Simulation summary

the gas-phase dissociation Ti(NMe2)3(O2CH) → Ti(NMe2)3 + O2CH was studied in r2SCAN-D4//ωB97X-D3(BJ) (remark: not checked against measurements), where its bond dissociation energy D_0 equals 4.90 eV.
Within harmonic transition-state theory on r2SCAN+rVV10//rev-vdW-DF2, the reaction HCl* → Cl* + H* on Si-terminated PtSi(011) (axes b < a < c) precovered with 7.6 Pt per nm² (lateral cell area: 1.58 nm²) (remark: the same calculation in rev-vdW-DF2 missed its lab check on clean surfaces' barriers; the surface itself rearranges; the layer rearranges into a lower form than its reference; the layer has a lower arrangement that the search missed; the saddle has no imaginary mode on a rigid slab) is found to have a log10 of the backward rate constant in site⁻¹ s⁻¹ at 300 °C and unit coverages of -2.1.
Within r2SCAN+rVV10, antipolar orthorhombic (Pbca) ZrO2 with Ba on 6.25% of the cation sites and compensating vacancies on 3.12% of the O sites (clamped to the polar phase's (111) plane at -2% biaxial strain, in its own lowest orientation, one quasi-random Zr30Ba2O62 cell) is found to have an average AIM (Bader) charge of Ba of 1.54 e, an average AIM (Bader) charge of Zr of 2.67 e and an average AIM (Bader) charge of O of -1.34 e.
Within r2SCAN molecular dynamics, one impact of a neutral 50 eV Ar atom on aminated monoclinic HfO2(001), with 3.8 bridging NH2 and 3.8 bridging OH per nm², after adding 3.8 HF per nm² (straight down the normal, aimed 0.12 Å off the F atom sitting 0.3 Å above the top and 1.94 Å off the Hf atom sitting 0.8 Å below the top, slab at 0 K, at the point of strongest force on the projectile) (remark: the total energy wasn't well conserved; one trajectory, not a mean) is found to have a projectile kinetic energy of 23.51 eV.
Within DFT (r2SCAN), Ta on Zr's site in ZrSi2 (Cmcm) (rich limits set by the pure elements or spontaneous vacancies, ignoring other compounds) (remark: not checked against measurements) is found to have a dissolution energy of Ta from bulk Ta (Zr-rich) of 0.98 eV and a dissolution energy of Ta from bulk Ta (Si-rich) of -0.61 eV.
Within r2SCAN ΔSCF on r2SCAN+rVV10 geometries, a surface Al atom (bonded to 3 N, and to F of the adsorbate; 0.2 Å above the adsorbate-free surface's top heavy atom) beside reacted MoF6 (split into F4Mo (on Al and N) and 2 × F (on Al)) on bare AlN (101̄0) substrate (1.08 nm⁻² coverage) (remark: its lab check passed, but had no case like this; other products may be lower) is found to have a binding energy offset of the aluminum 2p3/2 photoemission peak from the substrate's own peak of -0.20 eV, an initial-state contribution to the Al 2p3/2 core-level shift relative to the substrate peak of -0.62 eV and a final-state relaxation term in BE(Al 2p3/2) − BE(substrate Al 2p3/2) of 0.42 eV.
Within hybrid DFT (HSE06), polar orthorhombic HfO₂ (space group Pca2_1) with compensating V_O on 3.12% of O sites and La on 12.5% of cation sites, the dopants filling adjacent cation planes normal to the b axis in turn (Hf₂₈La₄O₆₂ periodic cell, no epitaxial constraint, relaxed lattice) is found to have a ⟨ε^S⟩, static relative permittivity of 23.5, a static dielectric constant along the long a axis at fixed strain of 21.3, an ε_22(0), electronic plus ionic, at fixed strain of 23.2 and a polar-axis (c) static dielectric constant, strain-clamped of 26.0.
Within rev-vdW-DF2//r2SCAN+rVV10, Zr(NEtMe)4 adsorbed on bare GaAs(110) (coverage 0.55 per nm², intact) (remark: the same calculation in r2SCAN+rVV10 missed its lab check) is found to have an E_ad (negative values indicate attraction to the surface) of -1.55 eV.
the reactant complex of the gas-phase protolysis Ta(N(CH3)2)5 + CH3CH(CH3)OH → Ta(CH3CH(CH3)O)(N(CH3)2)4 + HN(CH3)2 (total electron spin 0) was studied in ωB97X-D3(BJ), where its r(Ta–N) of the scissile bond equals 2.08 Å, its Mayer bond order of the Ta–N bond broken in the reaction equals 0.95, its r(H–O) of the scissile bond equals 0.97 Å, its Mayer bond order of the H–O bond broken in the reaction equals 0.90, its Ta–O distance (bond formed in the reaction) equals 2.44 Å and its tantalum-oxygen bond order from Mayer analysis for the bond that the reaction forms equals 0.32.
the reaction Pt(CH3)3Cp(g) + 8 (CH3)2NNH2(g) → Pt(s) + 8 CH3NCH2(g) + 8 HCN(g) + 15 H2(g) was studied in rev-vdW-DF2 (remark: this method missed its lab check, putting depositions too far uphill), where its electronic contribution to the reaction energy equals 14.06 eV, its ΔG_rxn (200 °C, each gas at 1 bar) equals -4.92 eV, its ΔG_rxn (300 °C, each gas at 1 bar) equals -8.01 eV and its ΔG_rxn (400 °C, each gas at 1 bar) equals -11.15 eV.
The reaction O-InCl2* + Sb(SiMe3)3 → O-InCl(Sb(SiMe3)2)* + SiMe3Cl (ligand swap with a co-reactant; following O-H* + InCl3 → O-InCl2* + HCl; the grafted In is bonded to one O and one OH of the surface) on OH-terminated α-cristobalite SiO₂(101), 4.9 single SiOH/nm² (lateral cell area of 1.63 nm²) was studied in rev-vdW-DF2//r2SCAN+rVV10 (remark: not checked against measurements), where its activation barrier from the adsorbed state equals 1.01 eV, its saddle-point energy relative to the separated reactants equals -0.46 eV and its reverse barrier from the adsorbed products equals 1.41 eV.
Within hybrid DFT (HSE06), magnesium-site niobium in magnesium oxide (MgO) (N↑ − N↓ equivalent to 0 μB at q = +3 and 1 μB at q = +2) is found to have a ΔQ (+3/+2) of 1.10 amu^½ Å and a maximum atomic displacement between charge states +3 and +2 of 0.10 Å.
Within r2SCAN+rVV10, an α-In₂Se₃-type monolayer of AlGaSSe₂ with Se-Al-S-Ga-Se stacking from the bottom (the polar form is the one with its fourfold metal below, lowest form kept from a search in a 3×1 cell, on the polar form's lattice, space group P3m1) (remark: not checked against measurements; the polar form has no barrier to reversal; only roughly relaxed, and may have returned to the polar or another known form) is found to have a relative energy (polar phase set to zero) of -304.00 meV per 5-atom cell, a magnitude of the potential step across it of 1.96 V and a height difference h between the uppermost and lowermost atomic planes of 6.02 Å.
Within HSE06 on r2SCAN geometries, an O atom (bonded to 1 In, 1 Ga and 1 Zn; 2.79 Å from the defect) at an O vacancy with one H 2.1 Å away (charge -1; as H on metal; the missing O was bonded to 2 Ga and 1 Zn; the metals nearest to the vacant site are Ga at 1.4 Å, Ga at 1.4 Å, Zn at 2.1 Å, In at 3.1 Å and Zn at 3.1 Å) in a-InGaZnO (In:Ga:Zn = 1:1:2) (remark: such values missed their lab check; a learned potential made the glass; metals trap two of the electrons, and in HSE06 such forms are almost never as stable as charge +1) is found to have an electric quadrupole coupling constant C_Q of the O-17 nucleus of 5.51 MHz.
Within hybrid DFT (HSE06), V_O near the m-ZrO₂(001)/a-SiO₂ interface (2-coordinated site (all Si) in amorphous SiO₂, 1.9 Å away from interface 2) (remark: one site in one model) is found to have a net spin moment of the cell at charge +1 of 1 μB, a closest Si–Si distance across the vacancy at charge +1 of 2.83 Å and a Hirshfeld spin population of the most spin-polarized atom, Si, charge state +1 of 0.35 μB.
aluminum substituting for zirconium near the interface of amorphous ZrO₂ on amorphous Al₂O₃ (7-coordinated site (all O) in amorphous ZrO₂, 1.3 Å away from interface 1) was studied in hybrid DFT (HSE06) (remark: one site in one model; involves a charge at which the stack's own anions bond to each other; not converged with the cell's size; this method missed its lab check), where its effective correlation energy U_eff at charge state +1 equals 1.36 eV and its effective correlation energy U_eff at charge state 0 equals -1.43 eV.